DFT results

When a single Cu adatom on the W(110) surface alloy with 25 at.% Zn in the outermost layer is calculated with DFT-PBEsol (remark: not checked against measurements; the added element's arrangement is assumed), the lowest hopping diffusion barrier is 0.500 eV and the Ea (exchange mechanism, adatom with surface atom) is 0.670 eV.